perovskite-structured BiScO3, unstressed R3c structure / r2SCAN+rVV10 (remark: not checked against measurements) / shortest pseudocubic lattice constant 4.076 Å / middle pseudocubic lattice constant 4.076 Å / longest pseudocubic lattice constant 4.076 Å / unit-cell volume per formula unit (V/Z) 67.71 Å³ / maximum displacement from an ideal lattice site 0.75 Å